Simulation summary

When NbC2 (niobium dicarbide) (space group P6_3/mmc) is calculated with PBEsol+DMFT, the largest long-lived d-shell local moment in the paramagnetic state is 0.066 μB, the maximum short-time (τ = 0) d-shell moment is 1.692 μB and the mass enhancement m*/m is 1.089.
When Cd substituting for Cu in delafossite ScCuO2 (space group R-3m) (1 in 7) is calculated with DFT (r2SCAN) (remark: doubtful), the total spin moment ms of the cell is 0.482 μB and the largest single-site spin moment (m_max) is 0.056 μB.